Calculations on Ti substituting for Ge in Hf3Ge2 (space group P4/mbm) (1 in 12) with HSEsol yield a DOS within ~0.4 eV of E<sub>F</sub> of 0.474 states/eV per atom.
Calculations on a V<sub>Ca</sub><sup>0</sup> center in Bi2 Ca2 Cs1 Rb1 (space group P4mm, No. 99) (24-atom supercell) with AM05 (remark: doubtful: the moment doesn't fit the electron count, so bands are partly filled on this k-mesh) yield a total spin moment per cell of 1.537 μ_B and a largest local spin magnetic moment μ<sub>spin</sub> of 0.204 μ_B.